DFT results

Compound; System; Theory; Remark; Result
α-cristobalite SiO2(101) surface with 4.9 single silanols/nm²; "etch step (*O)2SiCl2 + Cl2(g) → (*O)SiCl3 + *OCl (Cl2 breaking the Si-O back bond; once the site has reacted with 1 HCl), in-plane cell area of 1.63 nm²"; HSE06-D3(BJ)//r2SCAN+rVV10; -; "calculated pre-reaction bandgap of the thin slab with surface states 7.57 eV; E_HOMO (slab, before reaction, vs. vacuum) -8.99 eV; E_LUMO − E_vac of the slab before reaction -1.42 eV; calculated post-reaction thin-slab bandgap (products adsorbed, surface states included) 5.39 eV"
H-terminated Si(110) (one H per surface Si atom); etch step F2(g) → F (on the site's neighbour Si) + F (on the site's own Si), with the surface's Si-Si (the named bond) parted (the first reaction of F2 near the Si-Si chain bond of (*Si)(*SiH)2SiH), in-plane cell area of 1.25 nm²; r2SCAN+rVV10; its k-points omit Γ, so the gap may be too wide; "calculated pre-reaction bandgap of the thin slab with surface states 2.07 eV; calculated post-reaction thin-slab bandgap (products adsorbed, surface states included) 2.05 eV"
amorphous Si3N4 with surface concentrations [F] = 4.3 nm⁻² and [NH] = 4.3 nm⁻²; etch step (*N)2(*NH)SiF + HF(g) + H2O(g) → (*N)(*NH)SiF2 + *NH + H2O(g) (HF breaking the Si-N back bond (to *N), with H2O as the proton's relay), at the Si atom initially bonded to one F (1.59 Å) and three N (1.69, 1.80, 1.84 Å), 1.80 Å bond cleaved, 1.16 nm² surface cell; HSE06-D3(BJ)//r2SCAN+rVV10; "a ligand bridges two atoms, which the equation doesn't show; its edge-sharing tetrahedra may be unusually reactive; one patch of a glass that a learned potential made; one site of one small amorphous model; the surface is metastable, as it has a lower form"; "calculated E_LUMO − E_HOMO of the reacted thin slab (surface states counted, any gas product removed) 5.12 eV; position of the slab's highest occupied electronic level after the step and loss of any gaseous product (vacuum level set to zero) -7.04 eV; position of the slab's lowest empty electronic level after the step and loss of any gaseous product (vacuum level set to zero) -1.92 eV"